DFT results

We ran rVV10 on H_i[0] in TaWS3Se in Pm (24-atom cell, from the pure elements) and found that its E_form is -0.17 eV. When CsRbHCl in R3m is calculated with TASK, the electron band mass is 0.61 m_0. We ran r2SCAN50 on Mo_Te[0] (site 1 of 3) in ordered MoS1.25Te0.75 in Pm (24-atom cell) (remark: doubtful: the cells may be in different spin or electronic states, so their differences needn't come from the stated change) and found that its computed largest Eg near the Fermi energy is 2.490 eV, its computed gap between the highest occupied and lowest unoccupied levels is 2.490 eV and its maximum spin magnetic moment on a single atom is 2.762 μB. We ran GAM on P substituting for Te in Hf3Te in P1 (1 in 8) and found that its density of states within about 0.4 eV of the Fermi energy is 0.659 states/eV per atom. We ran rVV10 on CdHg2STe2(100) surface in Cmc2_1 (13.3 Å film) and found that its computed band gap is 0.68 eV. As measured, undoped V2O5 (Pmmn) has a band gap of 2.1 eV. We ran HSE06 on Sb_V in α-V2O5 (1 in 8) and found that its computed largest Eg near the Fermi energy is 2.984 eV and its computed gap between the highest occupied and lowest unoccupied levels is 2.984 eV. We ran r2SCAN on MgCu8In3 in Cm and found that its density of states within about 0.4 eV of the Fermi energy is 0.339 states/eV per atom. We ran AM05 on the (001) surface of La3Co in Pnma (9.7 Å film) and found that its electron work function is 1.52 eV. When Te substituting for Se (next to 1 Ca and 3 Mo) in CaMo6Se8 in R-3 (1 in 16) is calculated with GFN1-xTB (tight binding), the density of states within about 0.4 eV of the Fermi energy is 0.720 states/eV per atom. When InGaTe3 in Cc is calculated with HSE12s, the computed minimum direct band gap is 1.438 eV. When Vac_Bi[0] in Ba5Sn2Bi in I4/mcm (32-atom cell, from the pure elements) is calculated with PBEsol, the E_form is 3.14 eV. When TaNiCu(11-20) surface in P-6m2 (8.3 Å film) is calculated with rMS-RPBEl, the density of states within about 0.2 eV of the Fermi energy is 0.931 states/eV per atom. When Co_Pt in Pt3NiSe8 in R-3m (1 in 12) is calculated with r2SCAN (remark: doubtful: it includes the strain energy of another functional's geometry), the substitution energy E_sub is 0.51 eV. When Ru_Bi (site 2 of 2) in β-BiTaO4 (1 in 4) is calculated with r2SCAN, the net spin magnetic moment per cell is 3 μB and the maximum spin magnetic moment on a single atom is 1.908 μB. When HfTiAg10 in I4/mmm is calculated with LDA (remark: doubtful: it includes the strain energy of another functional's geometry), the enthalpy of formation is 0.04 eV/atom. We ran OFR2 on Au_V in D022 VAl3 in I4/mmm (11.1% Au) and found that its density of states within about 0.4 eV of the Fermi energy is 0.310 states/eV per atom.